Crystal, Space group, System, Functional, Remark, z(O) − z(highest film atom) [Å], Shortest O–Ti adsorbate–substrate distance [Å]
TiN, "Fm-3m, #225", "free-standing 1.06 nm thick (100) film, 5 atomic planes, ordered array of 5.6 O adatoms per nm² on the upper surface", r2SCAN, partly reconstructed from the ideal cut, 1.63, 1.63